Crystal	Symmetry	Case	Functional	Remark	Result
Na2MgMn2P2F2	P-3m1	(0001) surface plane	r2SCAN	-	surface energy 0.38 J/m2
RuIrO3	Pm	-	r2SCAN	-	net moment 0.01 μB/atom
CsFe2P4	I4/mmm	-	PBEsol	-	density 4.99 g/cm³; energy above competing phases 315 meV/atom; states at Fermi level 0.44 per eV per atom
MgMnScO4	R3m	-	r²SCAN+U	the magnetic order is undecided	net moment 0.00 μB/atom
calciborite (calcium metaborate)	-	-	r2SCAN	-	bulk modulus 119 GPa
Mn2AlSn3Si3	I4mm	-	r2SCAN	-	density 6.02 g/cm³; energy above competing phases 141 meV/atom; cohesive energy 3.80 eV/atom; states at Fermi level 0.37 per eV per atom
cesium iron pyrophosphate	P21/c	-	r²SCAN+U	-	bulk modulus 62 GPa
BaMgO2	P3121	-	r2SCAN	-	density 4.74 g/cm³; cohesive energy 5.17 eV/atom
SrMnGeO5	Pnnm	-	r²SCAN+U	-	volume 13.3 Å³/atom
BaRuF5	P212121	gap: HSE06, wavelength: 589, thickness: 500	r²SCAN with independent particles and HSE06's gap, where absorption reaches 1 per μm	by direct transitions alone, 0.09 eV above the indirect gap	photon energy at which absorption reaches 1 per μm 2.71 eV
BaFe2O3	I41/amd	-	HSE06	-	largest atomic moment 3.40 μB; magnetisation 0.00 T; lead of parallel spins over the best other order -53 meV per magnetic atom
NaCu2VO4	I-42m	(112) surface plane	r²SCAN+U+rVV10	-	surface energy 0.77 J/m2
cesium perchlorate	I41/amd	-	HSE06	-	calculated least direct gap 7.70 eV
VBN2	R3m	(11-20) surface plane	r2SCAN	-	ionization energy 3.83 eV
B34O9S28	P3	-	r²SCAN+rVV10	-	energy of formation -0.90 eV/atom
W26S53	Pm	-	r²SCAN+D4	-	energy of formation -0.89 eV/atom
Ru3Te5	Cmc21	-	r²SCAN+rVV10	-	density 8.78 g/cm³; energy above competing phases 51 meV/atom; cohesive energy 4.41 eV/atom; states at Fermi level 0.12 per eV per atom
SrLaNi8B2	P6/mmm	-	r2SCAN	-	shear modulus 72 GPa; Young's modulus 186 GPa
FeSbO3	R3m	-	r²SCAN+U+rVV10	-	net moment 0.00 μB/atom
MgTa2N4	Fd-3m	-	B3LYP	-	calculated least direct gap 1.65 eV; calculated band gap with spin-orbit coupling 1.62 eV; density 8.50 g/cm³; energy above competing phases 50 meV/atom
ordered In0.5Ga1.5O3	P21/c	-	r2SCAN	-	density 6.12 g/cm³; energy above competing phases 20 meV/atom; cohesive energy 4.80 eV/atom
Hf2MoO5	P-1	-	r2SCAN	-	density 8.99 g/cm³; energy above competing phases 249 meV/atom; cohesive energy 7.07 eV/atom
SnSi5	P-3m1	-	r2SCAN	-	net moment 0.00 μB/atom
KSrV2O5F	P4/mmm	-	r2SCAN	-	largest atomic moment 0.76 μB; magnetisation 0.00 T; size of the spin polarisation at Fermi level 0.00 %; lead of parallel spins over the best other order -56 meV per magnetic atom
LiCuMnSnO4	I-4	-	r²SCAN+U	-	energy of formation -1.61 eV/atom
MnFe3N4	P-43m	-	r2SCAN	-	largest atomic moment 3.14 μB; magnetisation 0.10 T; size of the spin polarisation at Fermi level 62 %; lead of parallel spins over the best other order -241.2 meV per magnetic atom
CsLaFe12O20	F23	-	r²SCAN+U	-	gain of the lowest order found, collinear or not, over the try's own 9.3 meV per magnetic atom; gain of a non-collinear order with the crystal held 13.2 meV per magnetic atom; angle between the nearest spins that lie on no one line 121 °; gain of a non-collinear order over the lowest collinear one 9.3 meV per magnetic atom; gain of a non-coplanar order over the lowest flat or collinear one 4.8 meV per magnetic atom; lead of the lowest order, collinear or not, over parallel spins 310 meV per magnetic atom
LaCoGe2	Cmcm	(001) surface plane	r2SCAN	-	surface energy 1.09 J/m2
ScGeO2(BO3)	P21/c	-	r2SCAN	-	density 4.46 g/cm³; energy above competing phases 29 meV/atom
LaCr3As3	Pnma	-	r²SCAN+rVV10	-	net moment 0.00 μB/atom
ZnSc2CrO6	P-1	-	r²SCAN+U	-	volume 11.9 Å³/atom
L10 MnGa	P4/mmm	-	r2SCAN	-	volume 14.1 Å³/atom